| crystal | symmetry | theory | V/N [A^3/atom] |
|---|---|---|---|
| GePb3C3Sn | Pm | DFT (PBE) | 22.1 |